Simulation summary

monoclinic RuRhSi2 [P21] was studied in time-dependent LDA, where its main peak of electron energy loss by TDDFT equals 23.8 eV.
Within time-dependent LDA, monoclinic GdP5 [P21/m] is found to have a main peak of electron energy loss by TDDFT of 17.9 eV.
Within time-dependent LDA, hexagonal MoOsB2C [P63mc] is found to have a main peak of electron energy loss by TDDFT of 27.9 eV.
Within time-dependent r2SCAN, orthorhombic Nb3B3C [Cmcm] is found to have a main peak of electron energy loss by TDDFT of 24.0 eV.
orthorhombic CsLi2P [Pmmn] was studied in time-dependent LDA, where its main peak of electron energy loss by TDDFT equals 18.8 eV.
Cs2MgMnBr6 [Fm-3m] was studied in time-dependent LDA, where its main peak of electron energy loss by TDDFT equals 20.0 eV.
tetragonal BeHCl [I-4m2] was studied in time-dependent LDA, where its main peak of electron energy loss by TDDFT equals 20.1 eV.
hexagonal Os2Rh [P63/mmc] was studied in time-dependent LDA, where its main peak of electron energy loss by TDDFT equals 31.9 eV.
Within time-dependent LDA, B19 TiPt [Pmma] is found to have a main peak of electron energy loss by TDDFT of 24.8 eV.
monoclinic TcRhSi2 [P21] was studied in time-dependent LDA, where its main peak of electron energy loss by TDDFT equals 23.3 eV.
triclinic Al3BS6 [P1] was studied in time-dependent LDA, where its main peak of electron energy loss by TDDFT equals 19.4 eV.
trigonal Li2SnCl6 [P-31m] was studied in time-dependent LDA, where its main peak of electron energy loss by TDDFT equals 20.3 eV.
Within time-dependent LDA, trigonal Ir2Pt2B [P3m1] is found to have a main peak of electron energy loss by TDDFT of 32.3 eV.
cubic Ba2OsH6 [Fm-3m] was studied in time-dependent LDA, where its main peak of electron energy loss by TDDFT equals 25.3 eV.
Within time-dependent LDA, delafossite silver aluminum oxide [R-3m] is found to have a main peak of electron energy loss by TDDFT of 24.4 eV.
Within time-dependent r2SCAN, cubic NbRu3B [Pm-3m] is found to have a main peak of electron energy loss by TDDFT of 25.7 eV.